First-principles data

| formula | space group | system | method | result |
|---|---|---|---|---|
| orthorhombic ordered Ga<sub>0.5</sub>Al<sub>0.5</sub>N(120) surface | Pmc2<sub>1</sub>, #26 | - | r²SCAN | surface energy per unit area 2.17 J/m² |
| monoclinic Sr<sub>3</sub>Nb<sub>2</sub>CS<sub>4</sub> | P2<sub>1</sub>/c, #14 | - | r²SCAN | heat of formation -1.79 eV per atom |
| rhombohedral indium monoselenide (InSe) | R-3, #148 | (11-20) facet | r2SCAN+rVV10 | ionization potential 4.90 eV |
| hexagonal Ta<sub>7</sub>C | P6<sub>3</sub>/mmc, #194 | - | r²SCAN | density 15.71 g cm⁻³; E<sub>compound</sub> − E<sub>competing</sub> phases 275 meV per atom; E<sub>coh</sub> per atom 7.91 eV per atom; electronic density of states at the Fermi level N(E<sub>F</sub>) 0.99 per eV per atom |
| hexagonal Mn<sub>3</sub>C<sub>2</sub>N | P-6m2, #187 | - | r²SCAN | modulus of elasticity in shear 167 GPa; tensile modulus 384 GPa |
| orthorhombic Sn<sub>2</sub>GeO<sub>4</sub> | Pbam, #55 | - | r2SCAN+rVV10 | heat of formation -1.56 eV per atom |
| Sr4O3 | P-3m1 | - | r²SCAN | computed band gap 0.00 eV |
| monoclinic Ga<sub>3</sub>Se<sub>4</sub> | P2, #3 | - | r2SCAN+rVV10 | magnetic moment per atom 0.00 Bohr magnetons per atom |